With PBEsol ΔSCF on r²SCAN+rVV10 geometries, we obtain for a Cl atom (in Cl2MoO; bonded to Mo, and to Rh of the surface) of reacted MoOCl4 (split into Cl2MoO (on Rh) and 2 × Cl (on Rh)) on bare Rh(111) (coverage 1.01 per nm²) (remark: its lab check passed, but had no case like this; other products may be lower) a binding energy of the Cl 2p3/2 photoemission line (zero at the Fermi level, calibrated using one measured line) of 198.78 eV.
Calculations on a Cl atom (in Cl3Zr; bonded to Zr; accepting an H bond from O; one of 3 alike) of the adsorbed product of the step O-H* + ZrCl4 → O-ZrCl3* + HCl on hydroxylated wurtzite ZnO(10-10), with 3.0 terminal OH, 3.0 bridging OH and 3.0 H2O per nm² (coverage 0.75 per nm²) with PBEsol ΔSCF on r²SCAN+rVV10 geometries (remark: its lab check passed, but had no case like this; the product may have lower forms) yield an EB(Cl 2p3/2) (adsorbate-free surface E_vac = 0, calibrated to one experimental line) of 202.98 eV.
Calculations on a Cl atom (in Cl4Ta; bonded to Ta; one of 4 alike) of the adsorbed product of the step N-H* + TaCl5 → N-TaCl4* + HCl on β-Si3N4(0001) with 6.0 NH2 and 6.0 NH per nm² (coverage 0.67 per nm²) with r²SCAN ΔSCF on r²SCAN+rVV10 geometries (remark: its lab check passed, but had no case like this; the product may have lower forms) yield an EB(Cl 2p3/2) (adsorbate-free surface E_vac = 0, calibrated to one experimental line) of 202.41 eV.
With HSE06 ΔSCF on r²SCAN+rVV10 geometries, we obtain for a Cl atom (in Cl3Si; bonded to Si, and to Hf of the surface; Cl-Si 2.22 Å, Cl-surface Hf 2.67 Å) of the adsorbed product of the step SiCl3* → SiCl2* + Cl* (earlier: Si2Cl6 dissociates at its bond to SiCl3; SiCl3 = trichlorosilyl) on clean monoclinic HfO2(-111) slab (at a coverage of 0.76/nm²) (remark: its lab check passed, but had no case like this; the product may have lower forms) an EB(Cl 2p3/2) (adsorbate-free surface E_vac = 0, calibrated to one experimental line) of 204.69 eV.
Calculations on a Cl atom (in Cl4W; bonded to W, and to Ti of the surface; one of 4 alike) of reacted WCl6 (split into Cl4W (on N and Ti) and 2 × Cl (on Ti)) on clean TiN(100) surface (at a coverage of 0.86/nm²) with PBEsol ΔSCF on r²SCAN+rVV10 geometries (remark: its lab check passed, but had no case like this; other products may be lower) yield a binding energy of the Cl 2p3/2 photoemission line (zero at the Fermi level, calibrated using one measured line) of 199.14 eV.
Calculations on a Cl atom (bonded to Si; accepting an H bond from N; one of 2 alike) of intact adsorbed SiH2Cl2 on AlN(10-10), with one OH on each top Al and one H on each top N (coverage 1.08 per nm²) with r²SCAN ΔSCF on r²SCAN+rVV10 geometries (remark: its lab check passed, but had no case like this; the surface is metastable, as it has a lower form) yield an EB(Cl 2p3/2) (adsorbate-free surface E_vac = 0, calibrated to one experimental line) of 203.15 eV.
Calculations on a Cl atom (in Cl2Zr; bonded to Zr; one of 2 alike) of the adsorbed product of the step O-H* + O-ZrCl3* → (O)2ZrCl2* + HCl (earlier: ZrCl4 binds at O-H and loses Cl as HCl) on (101) face of alpha-cristobalite SiO2 carrying 4.9 hydroxyls per square nanometre as single silanols (at a coverage of 0.61/nm²) with r²SCAN ΔSCF on r²SCAN+rVV10 geometries (remark: its lab check passed, but had no case like this; the product may have lower forms) yield an EB(Cl 2p3/2) (adsorbate-free surface E_vac = 0, calibrated to one experimental line) of 204.98 eV.
With PBEsol ΔSCF on r²SCAN+rVV10 geometries, we obtain for a Cl atom (in Cl3Si; bonded to Si; Cl-Si 2.06 Å; one of 2 alike) of the adsorbed product of the step Si2Cl6 → SiCl3* + SiCl3* (SiCl3 = trichlorosilyl) on bare InP(110) (coverage 0.68 per nm²) (remark: its lab check passed, but had no case like this; the product may have lower forms) an EB(Cl 2p3/2) (adsorbate-free surface E_vac = 0, calibrated to one experimental line) of 204.32 eV.
With RPBE ΔSCF on r²SCAN+rVV10 geometries, we obtain for a Cl atom (bonded to Mo) of intact adsorbed MoCl5 on bare CoSi2(111), ending in a Si-Co-Si trilayer (coverage 0.91 per nm²) (remark: its lab check passed, but had no case like this; at best metastable, as a reacted form is lower; a charge-transfer final state, so the main line may lie higher) a binding energy of the Cl 2p3/2 photoemission line (zero at the Fermi level, calibrated using one measured line) of 197.31 eV.
With PBEsol ΔSCF on r²SCAN+rVV10 geometries, we obtain for a Cl atom (in Cl2Hf; bonded to Hf) of the adsorbed product of the step O-H* + O-HfCl3* → (O)2HfCl2* + HCl (earlier: HfCl4 binds at O-H and loses Cl as HCl) on hydroxylated monoclinic ZrO2(-111), with 4.5 bridging OH per nm² (coverage 0.75 per nm²) (remark: its lab check passed, but had no case like this; the product may have lower forms) an EB(Cl 2p3/2) (adsorbate-free surface E_vac = 0, calibrated to one experimental line) of 202.83 eV.
With r²SCAN ΔSCF on r²SCAN+rVV10 geometries, we obtain for a Cl atom (in Cl2Sn; bonded to Sn, and to Ti of the surface; one of 2 alike) of reacted SnCl4 (split into Cl2Sn (on Si and Ti) and 2 × Cl (on Ti)) on clean C54-TiSi2(001) slab (at a coverage of 0.64/nm²) (remark: its lab check passed, but had no case like this; the thin slab distorts; the surface is metastable, as it has a lower form; other products may be lower) a binding energy of the Cl 2p3/2 photoemission line (zero at the Fermi level, calibrated using one measured line) of 198.44 eV.
With r²SCAN ΔSCF on r²SCAN+rVV10 geometries, we obtain for a Cl atom (in Cl2Si; bonded to Si; one of 2 alike) of reacted SiCl2 (turned into Cl3Si (with Cl from the slab, on Si)) on (2×1)-reconstructed Si(100) surface with each dimer atom capped by one Cl (at a coverage of 0.85/nm²) (remark: its lab check passed, but had no case like this; other products may be lower) an EB(Cl 2p3/2) (adsorbate-free surface E_vac = 0, calibrated to one experimental line) of 205.06 eV.